DFT results

stannite-type CdCu$_{2}$SnTe$_{4}$ by r²SCAN+D3(BJ) → formation energy -0.24 eV per atom
monoclinic HgSe$_{6}$Sn$_{5}$ (C2/m, No. 12) by GGA-PBEsol → formation energy -0.38 eV per atom